First-principles data

Formula & Symmetry & Case & Method & Plasma energy of the free electrons [eV] \\
\hline
Y4Ni2InSi4 & C2/m & - & r²SCAN, from the optical spectrum & 2.49 \\
Fe3Ge & Fm-3m & - & r²SCAN, from the optical spectrum & 6.18 \\
NdIrSi3 & I4mm & - & r²SCAN, from the optical spectrum & 4.11 \\
HfCuGe2 & P4/nmm & - & r²SCAN, from the optical spectrum & 4.87 \\
ScCo3C & Pm-3m & - & r²SCAN, from the optical spectrum & 3.31 \\
Ga3Te & R-3m & wavelength: 633, thickness: 10 & PBEsol, from the optical spectrum & 7.51 \\
La5IrSe4 & I4/mmm & - & r²SCAN, from the optical spectrum & 3.13 \\
Pd5AgAs & P4/mmm & - & r²SCAN, from the optical spectrum & 5.19 \\
V5Ge & Cmmm & - & r²SCAN, from the optical spectrum & 3.22 \\
CaY3Se4 & Cmmm & - & r²SCAN+rVV10, from the optical spectrum & 4.99 \\
Pd5Pt2 & C2/m & - & r²SCAN+rVV10, from the optical spectrum & 6.05 \\
ZrCo3B2 & P6/mmm & - & r²SCAN+rVV10, from the optical spectrum & 4.68 \\
Sr4Cu3Si & P-6m2 & - & r²SCAN, from the optical spectrum & 3.13 \\
HfSiSe & P4/nmm & - & r²SCAN, from the optical spectrum & 3.52 \\
LiRh2Sb & Fm-3m & - & r²SCAN+rVV10, from the optical spectrum & 4.69 \\
Ta5W2 & R-3m & - & r²SCAN, from the optical spectrum & 6.49 \\
HfTiSb & Pnma & - & r²SCAN, from the optical spectrum & 1.60 \\
Y12Co6Bi & Im-3 & - & r²SCAN, from the optical spectrum & 1.17 \\
Ru5Rh4 & I4/mmm & - & r²SCAN+rVV10, from the optical spectrum & 6.52 \\
φ-Mn3Al10 & - & - & r²SCAN, from the optical spectrum & 2.28 \\
Ca4Au5Ge3 & P-6m2 & - & r²SCAN, from the optical spectrum & 4.18 \\
CuAl2-type Ta2Ni & - & wavelength: 633, thickness: 10 & r²SCAN, from the optical spectrum & 3.94 \\
Heusler MgNi2Sb & - & - & r²SCAN, from the optical spectrum & 5.72 \\
Ba5Pd2Au5 & C2/m & - & r²SCAN, from the optical spectrum & 2.54 \\